## magnesium-doped Hf₀.₇₅Zr₀.₂₅O₂ in the polar Pca2_1 phase, Mg on 6.25% of cation sites with compensating V_O on 3.12% of O sites, cell and ions relaxed to zero stress, single Hf₂₃Zr₇Mg₂O₆₂ SQS cell, single-domain state, 1 along the long axis, 3 along P measured from the fluorite phase
r2SCAN results
remark: not checked against measurements
elastic constant C44: 79 GPa
elastic constant C55: 78 GPa
elastic constant C66: 106 GPa